{"formula": "Fe2Y", "sg": "P63/mmc, no. 194", "case": "+1.5% biaxial strain in the (0001) plane", "xc": "PBE", "density of states within about 0.4 eV of the Fermi level [states/eV per atom]": 1.033, "spin polarisation near the Fermi level [%]": -18.81, "largest spin moment on one atom [μB]": 1.875, "lab value": "unstrained Fe2Y (MgCu2 type, Fd-3m): ordered moment 1.77 μB (for Fe)"}
{"formula": "BiAgF4", "sg": "R-3m, no. 166", "xc": "LDA", "density [g/cm³]": 7.482, "mean distance to the nearest neighbour [Å]": 2.322, "lattice constant a [Å]": 4.033, "lattice constant c [Å]": 18.57, "mean distance from the Ag site to its 8 nearest neighbours [Å]": 2.509}
{"formula": "FePd", "sg": "P63/mmc", "case": "-2% biaxial strain in the (0001) plane", "xc": "PBEsol", "lattice constant a [Å]": 2.620, "lattice constant c [Å]": 8.684, "density [g/cm³]": 10.44, "mean distance to the nearest neighbour [Å]": 2.620, "shortest distance from Fe to its first shell of neighbours [Å]": 2.620, "longest distance from Fe to its first shell of neighbours [Å]": 2.646}
{"formula": "GeSnO2", "sg": "P4/nmm", "case": "at 8 GPa", "xc": "rev-vdW-DF2", "change in volume [%]": -13.67}
{"formula": "2H-WSe2", "sg": "P63/mmc, no. 194", "case": "+3% biaxial strain in the (0001) plane", "xc": "PBE+D3(BJ)", "remark": "doubtful", "mean electronic relative permittivity": 13.46}
{"formula": "MgCa3O4", "sg": "P4/mmm, no. 123", "xc": "r2SCAN+rVV10", "calculated band gap [eV]": 4.35}
{"formula": "LiCs2Te3", "sg": "Cmcm, no. 63", "xc": "PBEsol", "formation energy [eV/atom]": -0.76}
{"formula": "Tl4O3", "case": "nanosheet, -1% biaxial strain in its plane", "xc": "vdW-DF-cx", "ionization potential [eV]": 4.38}